Computed values

Crystal, Case, Functional, Remark, log10 k_f(200 °C) in s⁻¹, log10 k_f(300 °C) in s⁻¹, log10 k_f(400 °C) in s⁻¹, "lg(k_rev/s⁻¹) at 300 °C, site-normalised, unit coverages"
the reaction HCHO* → HCO* + H* on Ir(111) precovered with 1.9 (EtCp) per nm², 1.61 nm² cell, harmonic transition-state theory on RPBE//rev-vdW-DF2, the saddle is mainly another motion than the bond's breaking, 11.5, 11.7, 11.9, 1.4